According to r2SCAN, an In atom (neighbours O at 2.06, 2.12, 2.15 and 2.16 Å; nearest metal Zn at 2.82 Å; 2.1 Å from the defect) at an O vacancy holding one H (charge 0; as H on metal; the missing O was bonded to 1 In, 1 Ga and 1 Zn; nearest metals Zn at 1.7 Å, In at 2.1 Å, Ga at 2.5 Å, Zn at 3.2 Å and Zn at 3.5 Å) in amorphous InGaZnO4 (cooled at 270 K/ps) (remark: not checked against measurements; a learned potential made the glass; this method's Ga and In couplings were 30 to 70% too small in two measured radicals; the isotropic part lacks core polarization; this form is never the stable one in HSE06) has a ¹¹⁵In isotropic hyperfine coupling constant of 999 MHz, a smallest-magnitude principal value of the ¹¹⁵In hyperfine tensor of 934 MHz, a ¹¹⁵In A-tensor principal value (middle by absolute value) of 950 MHz and a ¹¹⁵In HFCC (largest-magnitude principal component) of 1114 MHz. According to HSE06 on r2SCAN geometries, an In atom (neighbours O at 2.12, 2.15, 2.15, 2.17 and 2.34 Å; nearest metal In at 3.13 Å; 2.12 Å from the defect) with the most spin in its sphere at an O vacancy (charge +1; the missing O was bonded to 3 In and 1 Zn; nearest metals In at 2.1 Å, In at 2.3 Å, Zn at 2.6 Å, In at 2.7 Å and Zn at 2.9 Å) in amorphous multicomponent oxide with In, Ga and Zn cations in a mole ratio of 3:1:1 (remark: not checked against measurements; a learned potential made the glass; it may ionize in a larger cell; this method's Ga and In couplings were 30 to 70% too small in two measured radicals; the isotropic part lacks core polarization; this form is never the stable one in HSE06) has a ¹¹⁵In isotropic hyperfine coupling constant of 1590 MHz, a smallest-magnitude principal value of the ¹¹⁵In hyperfine tensor of 1555 MHz, a ¹¹⁵In A-tensor principal value (middle by absolute value) of 1557 MHz and a ¹¹⁵In HFCC (largest-magnitude principal component) of 1659 MHz. According to LAK on r2SCAN geometries, an In atom (neighbours O at 2.10, 2.11, 2.13, 2.26, 2.31 and 2.34 Å; nearest metal Ga at 3.09 Å; 4.88 Å from the defect) at an O vacancy (charge +1; the missing O was bonded to 3 Ga; nearest metals Ga at 1.9 Å, Ga at 2.0 Å, Ga at 2.5 Å, In at 3.2 Å and Ga at 3.3 Å) in amorphous In-Ga-O with In:Ga = 1:2 (remark: not checked against measurements; a learned potential made the glass; it may ionize in a larger cell; the isotropic part lacks core polarization; this form is never the stable one in HSE06) has a ¹¹⁵In isotropic hyperfine coupling constant of 84.0 MHz, a smallest-magnitude principal value of the ¹¹⁵In hyperfine tensor of 83.0 MHz, a ¹¹⁵In A-tensor principal value (middle by absolute value) of 83.0 MHz and a ¹¹⁵In HFCC (largest-magnitude principal component) of 87.0 MHz. According to LAK on r2SCAN geometries, an In atom (neighbours O at 2.07, 2.12, 2.15, 2.16 and 2.26 Å; nearest metal Zn at 3.14 Å; 6.0 Å from the defect) at an O vacancy holding one H (charge 0; as H on metal; the missing O was bonded to 1 In, 2 Ga and 1 Zn; nearest metals Ga at 1.8 Å, Zn at 2.1 Å, In at 2.3 Å, Ga at 2.5 Å and Ga at 3.5 Å) in amorphous multicomponent oxide with In, Ga and Zn cations in a mole ratio of 1:4:1 (remark: not checked against measurements; a learned potential made the glass; it may ionize in a larger cell; the isotropic part lacks core polarization; this form is never the stable one in HSE06) has a ¹¹⁵In isotropic hyperfine coupling constant of 80.0 MHz, a smallest-magnitude principal value of the ¹¹⁵In hyperfine tensor of 80.0 MHz, a ¹¹⁵In A-tensor principal value (middle by absolute value) of 80.0 MHz and a ¹¹⁵In HFCC (largest-magnitude principal component) of 80.0 MHz. According to r2SCAN, an In atom (neighbours O at 2.05, 2.11, 2.12, 2.19 and 2.28 Å; nearest metal In at 3.06 Å; 4.38 Å from the defect) at an O vacancy (charge +1; the missing O was bonded to 1 In and 2 Ga; nearest metals Ga at 1.8 Å, In at 1.9 Å, Ga at 2.9 Å, In at 3.0 Å and Zn at 3.3 Å) in amorphous multicomponent oxide with In, Ga and Zn cations in a mole ratio of 4:2:3 (remark: not checked against measurements; a learned potential made the glass; this method's Ga and In couplings were 30 to 70% too small in two measured radicals; the isotropic part lacks core polarization; this form is never the stable one in HSE06) has a ¹¹⁵In isotropic hyperfine coupling constant of 86.0 MHz, a smallest-magnitude principal value of the ¹¹⁵In hyperfine tensor of 83.0 MHz, a ¹¹⁵In A-tensor principal value (middle by absolute value) of 83.4 MHz and a ¹¹⁵In HFCC (largest-magnitude principal component) of 91.5 MHz. At the HSE06 on r2SCAN geometries level, the metal with the most spin at an O vacancy (charge +1) in amorphous In-Zn-O with In:Zn = 1:5 (remark: not checked against measurements; a learned potential made the glass; this method's Ga and In couplings were 30 to 70% too small in two measured radicals; the isotropic part lacks core polarization; such forms are almost never the stable ones; most sites may ionize in a larger cell) shows an isotropic ¹¹⁵In hyperfine coupling (mean over 5 sites where that is In) of 2414 MHz, an isotropic part of the ¹¹⁵In hyperfine tensor (lowest across 5 sites where the atom concerned is In) of 1142 MHz, a highest ¹¹⁵In Fermi contact hyperfine coupling over 5 sites where the metal in question is In of 4145 MHz and a scatter (1σ) of the isotropic ¹¹⁵In hyperfine coupling (over 5 sites where that is In) of 1098 MHz. At the r2SCAN level, an In atom (neighbours O at 2.10, 2.11, 2.13, 2.15, 2.26 and 2.29 Å; nearest metal Zn at 2.81 Å; 4.74 Å from the defect) at an O vacancy (charge +1; the missing O was bonded to 1 In, 1 Ga and 2 Zn; nearest metals Zn at 1.9 Å, Zn at 1.9 Å, Ga at 2.0 Å, In at 2.4 Å and In at 3.3 Å) in amorphous multicomponent oxide with In, Ga and Zn cations in a mole ratio of 2:3:1 (remark: not checked against measurements; a learned potential made the glass; the structure isn't a minimum in HSE06; this method's Ga and In couplings were 30 to 70% too small in two measured radicals; the isotropic part lacks core polarization; this form is never the stable one in HSE06) shows a ¹¹⁵In isotropic hyperfine coupling constant of 62.6 MHz, a smallest-magnitude principal value of the ¹¹⁵In hyperfine tensor of 60.5 MHz, a ¹¹⁵In A-tensor principal value (middle by absolute value) of 60.8 MHz and a ¹¹⁵In HFCC (largest-magnitude principal component) of 66.6 MHz. According to LAK on r2SCAN geometries, an In atom (neighbours O at 2.11, 2.17, 2.18, 2.19, 2.21 and 2.23 Å; nearest metal Zn at 2.88 Å; 3.48 Å from the defect) at an O vacancy holding one H (charge 0; as H on metal; the missing O was bonded to 2 In and 2 Zn; nearest metals Zn at 1.9 Å, In at 2.0 Å, Zn at 2.0 Å, In at 2.5 Å and In at 3.5 Å) in amorphous multicomponent oxide with In, Ga and Zn cations in a mole ratio of 2:1:3 (remark: not checked against measurements; a learned potential made the glass; it may ionize in a larger cell; the isotropic part lacks core polarization; this form is never the stable one in HSE06) has a ¹¹⁵In isotropic hyperfine coupling constant of 48.2 MHz, a smallest-magnitude principal value of the ¹¹⁵In hyperfine tensor of 46.9 MHz, a ¹¹⁵In A-tensor principal value (middle by absolute value) of 47.6 MHz and a ¹¹⁵In HFCC (largest-magnitude principal component) of 50.0 MHz. At the LAK on r2SCAN geometries level, an In atom (neighbours O at 2.04, 2.05, 2.05 and 2.09 Å; nearest metal Zn at 3.24 Å; 4.51 Å from the defect) at an O vacancy (charge +1; the missing O was bonded to 1 In, 1 Ga and 2 Zn; nearest metals Ga at 1.7 Å, Zn at 2.3 Å, In at 2.4 Å, Zn at 2.5 Å and Zn at 3.3 Å) in amorphous multicomponent oxide with In, Ga and Zn cations in a mole ratio of 4:1:1 (remark: not checked against measurements; a learned potential made the glass; it may ionize in a larger cell; the isotropic part lacks core polarization; this form is never the stable one in HSE06) shows a ¹¹⁵In isotropic hyperfine coupling constant of 41.6 MHz, a smallest-magnitude principal value of the ¹¹⁵In hyperfine tensor of 40.1 MHz, a ¹¹⁵In A-tensor principal value (middle by absolute value) of 40.3 MHz and a ¹¹⁵In HFCC (largest-magnitude principal component) of 44.4 MHz. According to LAK on r2SCAN geometries, an In atom (neighbours O at 2.12, 2.15, 2.16, 2.17 and 2.19 Å; nearest metal Zn at 3.05 Å; 4.79 Å from the defect) at an O vacancy (charge +1; the missing O was bonded to 2 In and 1 Zn; nearest metals Zn at 2.0 Å, In at 2.0 Å, In at 2.0 Å, In at 3.6 Å and Zn at 3.6 Å) in amorphous In-Zn-O with In:Zn = 2:1 (remark: not checked against measurements; a learned potential made the glass; the structure isn't a minimum in HSE06; it may ionize in a larger cell; the isotropic part lacks core polarization; this form is never the stable one in HSE06) has a ¹¹⁵In isotropic hyperfine coupling constant of 53.7 MHz, a smallest-magnitude principal value of the ¹¹⁵In hyperfine tensor of 53.0 MHz, a ¹¹⁵In A-tensor principal value (middle by absolute value) of 53.4 MHz and a ¹¹⁵In HFCC (largest-magnitude principal component) of 54.5 MHz. At the HSE06 on r2SCAN geometries level, an In atom (neighbours O at 2.07, 2.07, 2.12, 2.13 and 2.20 Å; nearest metal Zn at 3.18 Å; 5.12 Å from the defect) at an O vacancy (charge +1; the missing O was bonded to 2 Ga and 1 Zn; nearest metals Ga at 1.1 Å, Ga at 2.1 Å, Zn at 2.4 Å, Zn at 3.1 Å and Zn at 3.6 Å) in amorphous multicomponent oxide with In, Ga and Zn cations in a mole ratio of 1:3:6 (remark: not checked against measurements; a learned potential made the glass; this method's Ga and In couplings were 30 to 70% too small in two measured radicals; the isotropic part lacks core polarization; this form is never the stable one in HSE06) shows a ¹¹⁵In isotropic hyperfine coupling constant of 28.2 MHz, a smallest-magnitude principal value of the ¹¹⁵In hyperfine tensor of 26.3 MHz, a ¹¹⁵In A-tensor principal value (middle by absolute value) of 26.8 MHz and a ¹¹⁵In HFCC (largest-magnitude principal component) of 31.5 MHz. At the HSE06 on r2SCAN geometries level, an In atom (neighbours O at 2.08, 2.14, 2.16, 2.18 and 2.25 Å; nearest metal In at 3.27 Å; 4.51 Å from the defect) at an O vacancy (charge +1; the missing O was bonded to 2 In and 1 Ga; nearest metals In at 1.9 Å, In at 2.1 Å, Ga at 2.3 Å, In at 3.3 Å and In at 3.7 Å) in amorphous In-Ga-Zn oxide (In:Ga:Zn = 3:1:2) (remark: not checked against measurements; a learned potential made the glass; it may ionize in a larger cell; this method's Ga and In couplings were 30 to 70% too small in two measured radicals; the isotropic part lacks core polarization; this form is never the stable one in HSE06) shows a ¹¹⁵In isotropic hyperfine coupling constant of 118 MHz, a smallest-magnitude principal value of the ¹¹⁵In hyperfine tensor of 115 MHz, a ¹¹⁵In A-tensor principal value (middle by absolute value) of 116 MHz and a ¹¹⁵In HFCC (largest-magnitude principal component) of 124 MHz.